According to r²SCAN, at 300 K with vibrations, HfZrRu2 in Fm-3m has a V(300 K) from r2SCAN with phonon contributions of 17.19 Å³ per atom.
According to r2SCAN meta-GGA, interstitial sodium in ordered Hg0.25Zn0.75O in Pmn2_1, #31 (remark: may include the filling of a band) has a binding energy of an extra sodium atom to the host lattice of 0.31 eV and a voltage for inserting one sodium atom of 0.31 V.
According to r²SCAN+rVV10, η-MgZn2 has a calculated density of 5.42 g/cm3, a cohesive energy of 1.88 eV atom⁻¹ and a Fermi-level density of states of 0.211 per eV per atom. In the lab, MgZn2 (η', distorted Ni2In (B8_2) type, P21/m) shows a density of 4.34 g/cm³ (density from lattice constants, precipitate in Al-Zn-Mg alloy, electron diffraction).
According to r2SCAN meta-GGA, Sr3Ga3N5 in P-1, #2 has a mean atomic volume of 15 Å³ per atom.
At the r2SCAN meta-GGA level, α-molybdenum monoboride shows a calculated density of 8.61 g/cm3, an E_hull (compound itself excluded from the hull) of -107 meV atom⁻¹, a cohesive energy of 6.44 eV atom⁻¹ and a Fermi-level density of states of 0.31 per eV per atom. In the lab, it shows a density of 8.77 g/cm³ (α, tetragonal).
At the r2SCAN meta-GGA level, the (211) face of ZrFeIr in Imma, #74 shows an E_vac − EF of 4.1 eV.
At the r2SCAN meta-GGA level, the (012) surface of La3Ge5 in Fdd2 shows a specific surface energy of 0.8 J m-2.
According to r²SCAN with independent particles and HSE06's gap, at long wavelengths, TiSn2O6 in P42/mnm (gap: HSE06, wavelength: 589, thickness: 500) has a n(0) (IPA) of 2.08 and a static birefringence Δn (IPA) of 0.118.
At the HSE06 hybrid DFT level, cubic dicalcium stannide shows a calculated energy gap of 1.0 eV. In the lab, Ca2Sn (PbCl2 type, Pnma) shows a band gap of 0.9 eV.
According to r2SCAN meta-GGA, the (310) surface of NaPd3S4 in Pm-3n has a specific surface energy of 0.6 J m-2.
At the r²SCAN+U level, La2MgMnO6 in R-3, #148 shows a mean atomic volume of 12 Å³ per atom.
According to DD-r²SCANH with spin-orbit coupling, Lu2WO6 in P2/c, #13 has an excess of the smallest direct bandgap over the fundamental bandgap at the DD-r2SCANH level of 0.00 eV.
At the r²SCAN+rVV10 level, ScIn3S6 in Pm, #6 shows a magnetic moment of 0.0 Bohr magnetons per atom.
According to r2SCAN meta-GGA, the (110) surface of Mg6Ni16Ge7 in Fm-3m (no spin) has a specific surface energy of 1.6 J m-2.
According to r²SCAN+rVV10, a neutral O vacancy in LiAgV2O4F4 in P2/c (O-rich) has an energy of formation of 3.1 eV.
According to r2SCAN meta-GGA, keatite (SiO2) in P43212 has an ε∞ (r2SCAN) of 2.27. Experiment gives SiO2 (amorphous) an electronic permittivity of 2.13 (293 K, square of refractive index).